Computed values

1. tetragonal SrO2(001)/wolframite-type InNbO4(010) junction: r²SCAN+rVV10 work per unit area to separate the interface into two free surfaces 1.04 J m⁻², minimum atom–atom distance between film and substrate 2.50 Å, potential step due to the interface dipole -0.98 eV